First-principles data

clean TiN(100) slab, C atom (bonded to H and 2 C, and to Ti of the surface) of intact adsorbed MgCp2, 0.86 nm⁻² coverage; r²SCAN+rVV10 (remark: partly dissociated, with a bond stretched by over 18%); carbon–hydrogen bond length: 1.08 Å; shortest C–C bond length: 1.40 Å; largest bond length d(C–C): 1.42 Å; bond length between adsorbate C and surface Ti: 2.73 Å; vertical position with respect to the top non-H surface atom prior to adsorption: 2.5 Å
hydroxyl-covered (0001) face of alpha-Al2O3 bearing 15.3 bridged OH groups per square nanometre, C atom (in a molecule with no bond to the surface; bonded to 3 H and Si; one of 3 alike) of intact adsorbed SiMe3(NEt2), 0.73 nm⁻² coverage; r²SCAN+rVV10; carbon–hydrogen bond length: 1.09 Å; carbon–silicon bond length: 1.88 Å; vertical position with respect to the top non-H surface atom prior to adsorption: 5.6 Å
hydroxylated (001) surface of monoclinic HfO2 with 7.6 bridging OH groups per nm², C atom (in C4HF6; bonded to H, F and 2 C) of reacted hexafluorobutadiene (turned into C4HF6 (with H from the slab, on Hf and O)), 0.95 nm⁻² coverage; r²SCAN+rVV10 (remark: other products may be lower); carbon–hydrogen bond length: 1.09 Å; carbon–fluorine bond length: 1.45 Å; shortest C–C bond length: 1.46 Å; largest bond length d(C–C): 1.53 Å; vertical position with respect to the top non-H surface atom prior to adsorption: 1.6 Å
bare Pnma-NiSi(010) (shortest cell edge along b), C atom (bonded to 3 H and C; one of 6 alike) of intact adsorbed SiH2(NHtBu)2, 0.44 nm⁻² coverage; r²SCAN+rVV10 (remark: the thin slab distorts; the surface is metastable, as it has a lower form); carbon–hydrogen bond length: 1.09 Å; internuclear distance of the carbon-carbon bond: 1.53 Å; vertical position with respect to the top non-H surface atom prior to adsorption: 5.7 Å
hydroxylated (-111) surface of monoclinic ZrO2 with 4.5 bridging OH groups per nm², C atom (bonded to 3 H and In; 3.5 Å above the adsorbate-free surface's top heavy atom) of intact adsorbed InMe3, 0.75 nm⁻² coverage; r²SCAN+rVV10 (remark: a bond of the surface opens); carbon–hydrogen bond length: 1.09 Å; carbon–indium bond length: 2.18 Å
hydroxylated wurtzite ZnO(10-10), with 3.0 terminal OH, 3.0 bridging OH and 3.0 H2O per nm², C atom (in C4H12NSi; bonded to 3 H and C; one of 2 alike) of the adsorbed product of the step O-H* + SiH2(NEt2)2 → O-SiH2(NEt2)* + HNEt2, coverage 0.75 per nm²; r²SCAN+rVV10 (remark: the product may have lower forms); carbon–hydrogen bond length: 1.09 Å; internuclear distance of the carbon-carbon bond: 1.52 Å; vertical position with respect to the top non-H surface atom prior to adsorption: 3.2 Å
bare (0001)-oriented cobalt surface, C atom (in C2H6Al; bonded to 3 H and Al; C-Al 2.02 Å) of the adsorbed product of the step AlHMe2 → AlMe2* + H*, 1.19 nm⁻² coverage; r²SCAN+rVV10 (remark: the product may have lower forms); carbon–hydrogen bond length: 1.10 Å; vertical position with respect to the top non-H surface atom prior to adsorption: 2.6 Å
bare Cu(111), C atom (bonded to H and 2 C; one of 2 alike) of intact adsorbed ScCp3, coverage 1.14 per nm²; r²SCAN+rVV10 (remark: partly dissociated, with a bond stretched by over 18%); carbon–hydrogen bond length: 1.08 Å; shortest C–C bond length: 1.41 Å; largest bond length d(C–C): 1.43 Å; vertical position with respect to the top non-H surface atom prior to adsorption: 2.4 Å
Si0.5Ge0.5(100)-2×1 with 1 ML of Cl (one on every dimer atom), C atom (in CH3AlCl; bonded to 3 H and Al) of reacted AlMe2Cl (split into CH3AlCl2 (with Cl from the slab, on Cl) and CH3 (on Si)), 0.82 nm⁻² coverage; r²SCAN+rVV10 (remark: one random arrangement of the alloy; other products may be lower); carbon–hydrogen bond length: 1.09 Å; carbon–aluminum bond length: 1.93 Å; vertical position with respect to the top non-H surface atom prior to adsorption: 2.3 Å
clean β-Ga2O3(010) surface, C atom (in C4H10AlO; bonded to 3 H and C; 3.2 Å above the adsorbate-free surface's top heavy atom) of reacted AlMe2(OiPr) (split into C4H10AlO (on Ga and O) and CH3 (on Ga)), 0.73 nm⁻² coverage; r²SCAN+rVV10 (remark: the surface is metastable, as it has a lower form; other products may be lower); carbon–hydrogen bond length: 1.09 Å; internuclear distance of the carbon-carbon bond: 1.51 Å
a-InGaZnO4 (6.9 OH/nm²), C atom (in C6H17HfN2O; bonded to 3 H and C; one of 2 alike) of the adsorbed product of the step O-Hf(NEtMe)3* + H2O → O-Hf(NEtMe)2(OH)* + HNEtMe (earlier: Hf(NEtMe)4 binds at O-H and loses NEtMe as HNEtMe), 0.86 nm⁻² coverage; r²SCAN+rVV10 (remark: one small patch, and a learned potential made the glass; the surface is metastable, as it has a lower form; the product may have lower forms); carbon–hydrogen bond length: 1.09 Å; internuclear distance of the carbon-carbon bond: 1.53 Å; vertical position with respect to the top non-H surface atom prior to adsorption: 2.1 Å